Relaxed structures from a DFT study of Fe on Zr's site in HfZrO4 (P-1)

They can include metastable forms and reference structures, such as a clean host or a free molecule. Learned potentials proposed many of the starting structures, and made any amorphous part.

A periodic cell (FeHf12O48Zr11, charge -4), relaxed in DD-RSH-CAM with forces of up to 0.27 eV/Å left:
72
Lattice="-6.0065 5.1987 -5.2178 -6.0416 -5.2094 -5.2139 -3.3502 0.0228 10.493" pbc="T T T"
O -8.484 -0.84 -6.897
Hf -7.367 -2.372 -6.298
Hf -7.366 2.837 -6.268
O -9.003 1.788 -6.024
Fe -10.048 0.165 -5.849
O -10.998 -1.469 -5.29
O -6.236 -3.97 -5.181
O -6.198 1.256 -5.07
O -11.573 1.353 -5.149
O -8.085 -1.786 -4.361
O -8.091 3.493 -4.441
Hf -9.796 2.213 -4.212
Hf -9.835 -2.825 -4.106
Zr -11.904 -0.189 -3.737
Zr -6.914 -0.241 -3.642
O -8.434 1.001 -3.218
O -5.493 3.699 -2.811
O -6.061 -3.734 -2.677
O -5.288 -1.338 -2.717
O -10.422 -1.379 -2.649
O -10.9 1.321 -2.421
O -5.757 1.272 -2.412
O -12.757 -0.886 -1.775
O -7.647 -0.913 -1.785
O -2.486 -0.864 -1.834
O -7.673 4.316 -1.797
Zr -14.464 0.246 -1.526
Zr -9.342 0.224 -1.455
Zr -4.226 0.198 -1.471
Hf -6.445 -2.457 -1.135
Hf -6.467 2.839 -1.096
O -8.247 -3.451 -0.791
O -3.02 1.718 -0.768
O -8.138 1.693 -0.689
O -10.059 -1.253 -0.061
O -4.916 -1.299 -0.125
O -5.328 1.205 0.173
O -10.468 1.31 0.196
O -7.267 -1.688 0.804
O -7.239 3.51 0.789
O -12.367 -1.718 0.869
Hf -8.942 -2.794 1.121
Hf -8.882 2.394 1.132
Zr -6.022 -0.276 1.535
Zr -0.851 -0.22 1.531
Zr -11.301 -0.158 1.706
O -12.879 0.962 1.738
O -7.747 -4.258 1.841
O -2.679 0.815 1.793
O -7.718 0.91 1.887
O -4.512 -1.383 2.523
O -9.56 3.888 2.491
O -9.569 -1.342 2.553
O -10.072 -3.819 2.755
O -10.01 1.391 2.812
O -4.927 1.375 2.776
O -6.779 -0.891 3.447
Zr -3.352 0.231 3.7
Zr -8.47 0.235 3.754
Hf -5.574 -2.382 4.172
Hf -5.554 2.861 4.184
O -7.299 -3.43 4.43
O -7.249 1.729 4.479
O -4.026 -1.249 5.117
O -9.085 3.948 5.107
O -9.162 -1.256 5.162
O -4.477 1.29 5.382
O -6.345 -1.674 6.025
Hf -8.083 -2.836 6.366
Hf -8.031 2.39 6.373
Zr -5.14 -0.205 6.768
O -6.829 0.921 7.1
